According to HSE06 with spin–orbit coupling, conduction-band electrons in Mg2(BO3)F (Pnma) has a maximum S²σ/τ at 300 K of 2.9 ×10¹⁰ W/(m K² s), a maximum S²σ/τ at 600 K of 8.1 ×10¹⁰ W/(m K² s) and a maximum S²σ/τ at 900 K of 15 ×10¹⁰ W/(m K² s).

According to HSE06 with spin–orbit coupling, p-type carriers in BiAlTeO6 (P312) has a peak τ-scaled power factor σS²/τ at 300 K under the constraint abs(S) ≥ 100 μV K⁻¹ of 6.5 ×10¹⁰ W/(m K² s) and a peak τ-scaled power factor σS²/τ at 600 K under the constraint abs(S) ≥ 100 μV K⁻¹ of 30 ×10¹⁰ W/(m K² s).